Calculated properties

formula & symmetry & system & functional & remark & result \\
\hline
amorphous In-Ga-Zn oxide (In:Ga:Zn = 3:2:1) & - & In atom (with a share of the trapped electrons; neighbours O at 2.13, 2.20, 2.22, 2.28 and 2.59 Å; nearest metal In at 2.87 Å; 2.07 Å from the defect) at an O vacancy (charge 0; the missing O was bonded to 2 In and 2 Ga; nearest metals In at 2.1 Å, In at 2.1 Å, Ga at 2.1 Å, Ga at 2.4 Å and In at 3.5 Å) & HSE06 on r2SCAN geometries & such values missed their lab check, which had only other elements; a learned potential made the glass & QCC C_Q for In-115 -249 MHz; η (EFG) 0.71 \\
CH$_{3}$N(CH$_{2}$)NH$_{2}$* + O* -> CH$_{3}$N(CH)NH$_{2}$* + OH* on Ru (0001) & - & - & harmonic transition-state theory on optB88-vdW//rev-vdW-DF2 & the same calculation in rev-vdW-DF2 missed its lab check on barriers & log10 of the site-normalized forward rate constant in s⁻¹ at unit coverages, 200 °C -2.7; log10 of the site-normalized forward rate constant in s⁻¹ at unit coverages, 300 °C 0.1; log10 of the site-normalized forward rate constant in s⁻¹ at unit coverages, 400 °C 2.1; log10(k$_{rev}$/s⁻¹) at 300 °C, per site at unit coverages 4.6 \\
wurtzite AlN & P63mc & C on Al's site, charge +1 & HSE06 hybrid DFT & - & nearest-neighbor C–N distance 1.55 Å; bond-stretching force constant k between C and its nearest N neighbor 4.1 eV/Å²; C–N distance (2nd to 4th nearest N atoms) 1.58 Å; radial force constant k$_{r}$ between C and each of the 2nd to 4th closest neighbouring N atoms 1.4 eV/Å² \\
otherwise hydrogen-terminated Si(001) 2x1 surface with rebonded SB-type steps & - & reaction Sb(CH3)3(g) → Sb(CH3)2* + CH3* (dissociative adsorption) at two neighbouring rebonded atoms at a step's foot (bare Si and bare Si), 4.73 nm² cell & RPBE//r2SCAN+rVV10 & r2SCAN+rVV10 missed its lab check on barriers & energy barrier measured from the adsorbed state 1.34 eV; TS energy vs. separated reactants 0.59 eV; reverse activation barrier E$_{a}$(rev) 2.80 eV \\
a-InGaZnO$_{4}$ cooled at a rate of 270 × 10¹² K/s & - & 11 non-hydroxyl O atoms (those within 4 Å of the defect) at interstitial H (charge +1; as a hydroxyl; nearest metals Ga at 2.5 Å, Zn at 2.5 Å, Ga at 2.7 Å, Ga at 3.4 Å and In at 3.4 Å) & r2SCAN meta-GGA & not checked against measurements; a learned potential made the glass; without the cell's charged background, about 0.2 eV higher per unit of positive charge & mean O 1s ΔBE (initial state, same atoms, defective minus defect-free) 0.19 eV \\
non-crystalline In-Zn oxide of metal composition In:Zn = 1:5 & - & Zn atom (with a share of the trapped electrons; neighbours O at 1.91, 1.97 and 2.32 Å; nearest metal Zn at 2.48 Å; 4.25 Å from the defect) at interstitial H (charge -1; as a hydroxyl; nearest metals Zn at 2.4 Å, Zn at 2.5 Å, In at 2.6 Å, Zn at 2.7 Å and In at 2.9 Å) & LAK ΔSCF on r2SCAN geometries & not checked against measurements; a learned potential made the glass; it may ionize in a larger cell; metals trap two of the electrons, and in HSE06 such forms are almost never as stable as charge +1; without the cell's charged background, about 0.2 eV higher per unit of positive charge & ΔBE(Zn 2p) relative to the Zn mean in the defect-free film -0.22 eV \\
Ru solutes at the coherent Σ3 (112) twin, tilt axis [1-10], in bcc Mo & - & substituting for Mo, 2.74 solute atoms per nm² & PBEsol + Landauer transport & the same calculation in r2SCAN missed its lab check on pure metals' clean boundaries; may not be converged & increase in resistance-area product over the clean boundary 0.012 fΩ m²; resistance-area product 0.661 fΩ m²; mean electron reflectance 45.0 %; area-normalized Landauer conductance 0.6811 ×10¹⁵ S/m² \\
tetragonal P42/nmc ZrO$_{2}$ with Ga and Ta substituting 12.5% and 12.5% of the cations, respectively & - & stress-free, one quasi-random Zr24Ga4Ta4O64 cell & DFT (PBEsol) & the same calculation in r2SCAN+rVV10 missed its lab check & energy relative to the polar orthorhombic Pca2_1 phase -16.7 meV per formula unit \\
N on O's site in amorphous In-Ga-Zn oxide (In:Ga:Zn = 4:2:3) & - & charge -1, as a nitride ion, with N bonded to In at 2.09 Å, In at 2.10 Å, In at 2.14 Å, Zn at 2.23 Å & r2SCAN meta-GGA & a learned potential made the glass & highest local vibrational mode frequency of the defect (harmonic, frozen host) 617 cm^-1; AIM charge q(N) of that atom -1.50 e \\
gas-phase ion-pair formation e⁻ + Y(vinyl)Cl2 → YCl2⁺ + C2H3⁻ + e⁻ & - & - & ωB97M-V//ωB97X-D3(BJ) & not checked against measurements & thermochemical threshold at 0 K 9.45 eV \\
OH/NH-covered β-Si$_{3}$N$_{4}$(0001), with 6.0 OH nm⁻² and 6.0 NH nm⁻² & - & reaction O-H* + Hf(NEtMe)4 → O-Hf(NEtMe)3* + HNEtMe (Hf(NEtMe)4 = tetrakis(ethylmethylamido)hafnium), 1.50 nm² cell, gas at 10 Pa & transition-state theory on optB88-vdW//r2SCAN+rVV10 & r2SCAN+rVV10 missed its lab check on sticking probabilities; an upper limit; no saddle was found; the slab has a lower form & log10(net TOF / s⁻¹) at 150 °C, without competing reactions 4.1; log10(net TOF / s⁻¹) at 250 °C, without competing reactions 4.1; log10(net TOF / s⁻¹) at 350 °C, without competing reactions 4.0; log10(net TOF / s⁻¹) at 450 °C, without competing reactions 4.0 \\
α-cristobalite SiO$_{2}$(101) slab with single (Q3) silanols at a coverage of 4.9 nm⁻² & - & Cl atom (bonded to Ga; accepting an H bond from O; one of 3 alike) of intact adsorbed GaCl3, coverage 0.61 per nm² & r2SCAN+rVV10 & - & Cl-Ga bond distance 2.16 Å; H···acceptor distance of the hydrogen bond accepted from O 2.26 Å; height along the surface normal, measured from the adsorbate-free slab's topmost heavy atom 2.2 Å \\
a-In–Ga–Zn–O with cation ratio In:Ga:Zn = 10:1:1 & - & 10 O atoms (those within 4 Å of the defect) at an O vacancy (charge 0; the missing O was bonded to 3 In; nearest metals In at 1.4 Å, In at 2.1 Å, In at 2.2 Å, In at 3.2 Å and In at 3.6 Å) & r2SCAN meta-GGA & not checked against measurements; a learned potential made the glass & mean O 1s ΔBE (initial state, same atoms, defective minus defect-free) -0.01 eV \\
ScPd & Pm-3m & r2SCAN structure & PBEsol + Boltzmann transport with a constant relaxation time & the same calculation in r2SCAN missed its lab check on Hall coefficients for a constant mean free path & low-field ordinary Hall constant at 295 K (positive if hole-like) -0.445 ×10⁻¹⁰ m³/C \\
OH-covered amorphous HfO$_{2}$ (6.7 nm⁻²) at a HCl coverage of 1.7 nm⁻² & - & 1.20 nm² cell & r2SCAN+rVV10 & from a provisional projection; one patch of a glass that a learned potential made & baseline mean ICOHP per surviving Hf–O back bond, prior to modification, surface Hf that goes on to bond 1 added Cl -4.46 eV; mean ICOHP of the intact Hf–O back bonds after modification, for surface Hf bonded to 1 added Cl -4.30 eV \\
amorphous In-Ga-Zn oxide (In:Ga:Zn = 3:1:1) & - & In atom (neighbours O at 2.10, 2.11, 2.21, 2.23 and 2.36 Å; nearest metal Ga at 3.10 Å; 1.71 Å from the defect) at an O vacancy (charge +1; the missing O was bonded to 2 In and 1 Ga; nearest metals In at 1.7 Å, Ga at 2.0 Å, In at 2.3 Å, In at 3.0 Å and In at 3.4 Å) & r2SCAN meta-GGA & a learned potential made the glass; it may ionize in a larger cell; this form is never the stable one in HSE06 & s-channel spin population in the atom's projector augmented-wave sphere 0.052 electrons; p-projected spin density integrated over the atomic PAW sphere 0.038 electrons; spin-up minus spin-down d occupation in the atom's PAW sphere 0.006 electrons \\